crystal; symmetry; method; strongest infrared line [cm-1]; strongest infrared line's intensity [km/mol]; total infrared intensity [km/mol]; highest polar longitudinal frequency [cm-1]
Ga2CaTe4; Cccm; r2SCAN+rVV10 and r2SCAN; 181; 428; 1673; 225